{"compound": "CuIn2Sn2", "space_group": "C2/c, No. 15", "method": "PET-OMAD-S (machine-learned potential)", "remark": "without LO-TO splitting", "maximum zone-center phonon frequency (no LO-TO splitting) [cm^-1]": 172}
{"compound": "Al4Ti3C6", "space_group": "R-3m", "system": "neutral C vacancy (next to 3 Al and 3 Ti), 52-atom cell, from the pure elements", "method": "r²SCAN", "E_form [eV]": 0.89}
{"compound": "CaTi2N3", "space_group": "Immm, No. 71", "method": "r²SCAN", "V/N [Å^3/atom]": 11.9}
{"compound": "Ca3Au2AgIn3(10-10) surface", "space_group": "P-62m, No. 189", "system": "thickness t = 20.5 Å", "method": "PBEsol", "remark": "doubtful", "electronic DOS in a window of about ±0.2 eV centered on the Fermi energy [states/eV per atom]": 0.479}
{"compound": "ordered Cs0.5Rb0.5NbN2", "space_group": "F-43m, No. 216", "method": "r²SCAN", "V/N [Å^3/atom]": 21.8}
{"compound": "ordered Zr0.75Ti0.25N(1 0 0) surface", "space_group": "I4/mmm, No. 139", "system": "thickness t = 4.5 Å", "method": "optB88-vdW", "work function φ [eV]": 2.25}
{"compound": "ordered Li2SiSe1.5S1.5", "space_group": "P1, No. 1", "method": "r²SCAN", "transverse acoustic velocity vT in polycrystalline form [km s⁻¹]": 2.415, "θD from the mean sound velocity [K]": 289.8}
{"compound": "K2FeNiCl6", "space_group": "C2", "method": "M06-SX", "max. atomic spin moment ms [μ_B]": 3.641}
{"compound": "CaMgGa3", "space_group": "I-4m2", "method": "PBEsol", "formation energy per atom [eV per atom]": -0.40}
{"compound": "ordered PbS0.2Se0.4Te0.4(0 1 0) surface", "space_group": "Immm, No. 71", "system": "thickness t = 9.3 Å", "method": "PET-OMat-S (machine-learned potential)", "E_surf [J m-2]": 0.17}
{"compound": "Cd7S2Te5", "space_group": "R3m, No. 160", "system": "neutral cadmium-site vacancy (VCd) (site 1 of 7), 42 atoms/cell", "method": "r2SCAN+D3(BJ)-ATM", "remark": "doubtful", "total magnetic moment per cell [μ_B]": 0.263, "max. atomic spin moment ms [μ_B]": 0.086}
{"compound": "K2PbSSe(0 1 0) surface", "space_group": "P2_1/m, No. 11", "system": "thickness t = 10.8 Å", "method": "HSE06", "calculated lowest direct bandgap [eV]": 2.167}
{"compound": "HfNb2MoC4", "space_group": "C2/m", "system": "(010) surface, 7.9 Å film", "method": "HSE12s", "electronic DOS in a window of about ±0.2 eV centered on the Fermi energy [states/eV per atom]": 0.361}
{"compound": "PdNiF6(11-20) surface", "space_group": "R-3, No. 148", "system": "thickness t = 9.8 Å", "method": "r2SCAN+rVV10", "EA [eV]": 7.59}
{"compound": "Sc5AuAl4", "space_group": "P4/mmm, No. 123", "system": "neutral scandium-site vacancy (VSc) (site 2 of 3), 40 atoms/cell", "method": "LDA", "electronic DOS in a window of about ±0.4 eV centered on the Fermi energy [states/eV per atom]": 0.695}
{"compound": "NiSe", "space_group": "P-3m1", "system": "sheet, 2 layers", "method": "r2SCAN+rVV10", "calculated bandgap [eV]": 0.00}
{"compound": "Zr2Pt2GaBi(1 1 0) surface", "space_group": "I-42d, No. 122", "system": "thickness t = 11.2 Å", "method": "r2SCAN+rVV10", "EA [eV]": 4.02}
{"compound": "In4GaNAs4(1 0 0) surface", "space_group": "I-4, No. 82", "system": "thickness t = 9.1 Å", "method": "HSE03", "ionization potential (IP) [eV]": 5.21}
{"compound": "CuAgAl2O4", "space_group": "P2/m, No. 10", "method": "MACE-MPA-0 (machine-learned potential)", "V/N [Å^3/atom]": 10.9}
{"compound": "ThCu2P2", "space_group": "P-3m1", "system": "(11-20) surface, 4.0 Å film", "method": "HSE06", "average nearest-neighbor distance ⟨dNN⟩ [Å]": 2.395, "height difference between the highest and lowest nuclei in the film [Å]": 2.061, "closest atom–atom distance [Å]": 2.308}
{"compound": "ordered AlP0.4Sb0.6", "space_group": "R3m, No. 160", "method": "rMS-RPBEl", "remark": "doubtful: it includes the strain energy of another functional's geometry", "formation energy per atom [eV per atom]": -0.28}
{"compound": "CoIr2Ni3GeSi5", "space_group": "Pmm2, No. 25", "method": "r²SCAN", "V/N [Å^3/atom]": 12.3}
{"compound": "MgB7", "space_group": "C2/m", "system": "Sn substituting for Mg (12-fold site), 1 in 8", "method": "r²SCAN", "substitution energy [eV]": 6.09}
{"compound": "IrRh", "space_group": "Pmmn, No. 59", "method": "PBEsol", "remark": "doubtful", "average Fermi velocity [10⁵ m/s]": 4.634}
{"compound": "Ca3TaO6", "space_group": "R-3, No. 148", "system": "neutral oxygen-site vacancy (VO) (site 2 of 2), 40-atom simulation cell, with respect to the elemental phases", "method": "PBEsol", "E_form [eV]": -0.78}
{"compound": "Cu4TiTe4", "space_group": "I-42m, No. 121", "system": "phosphorus-for-tellurium substitution (PTe), on 1 of 16 sublattice sites", "method": "PBEsol", "substitution energy [eV]": 0.46}
{"compound": "HfNbCr4", "space_group": "F-43m, No. 216", "system": "manganese-for-chromium substitution (MnCr), on 1 of 16 sublattice sites", "method": "r²SCAN", "unit-cell parameter a [Å]": 6.973, "average bond length at the dopant site (6 nearest neighbors) [Å]": 2.459, "lattice volume change on a per-atom basis [%]": -0.392}
{"compound": "CsAg3Te2", "space_group": "C2/m, No. 12", "method": "MACE-MPA-0 (machine-learned potential)", "remark": "doubtful: it relaxed to a cell whose proportions differ from the given one's by over 8%", "B0 [GPa]": 12}
{"compound": "ScZr4In5", "space_group": "P4/mmm", "system": "(110) surface, 8.8 Å film", "method": "r²SCAN", "electronic DOS in a window of about ±0.2 eV centered on the Fermi energy [states/eV per atom]": 0.956}
{"compound": "Ba4Hf3S10", "space_group": "I4/mmm, No. 139", "system": "bismuth-for-hafnium substitution (BiHf) (site 2 of 2), on 1 of 6 sublattice sites", "method": "r²SCAN", "unit-cell parameter a [Å]": 5.030, "unit cell dimension c [Å]": 35.80, "average bond length at the dopant site (6 nearest neighbors) [Å]": 2.670, "lattice volume change on a per-atom basis [%]": 2.900}
{"compound": "wolframite-type scandium orthotantalate", "system": "vanadium-for-scandium substitution, on 1 of 4 sublattice sites", "method": "r²SCAN", "total magnetic moment per cell [μ_B]": 2, "max. atomic spin moment ms [μ_B]": 1.654}
{"compound": "KAuO2 (potassium aurate(III))", "space_group": "Cmcm, No. 63", "system": "(1 0 0)-oriented surface, thickness t = 4.3 Å", "method": "WC", "ionization potential (IP) [eV]": 3.39}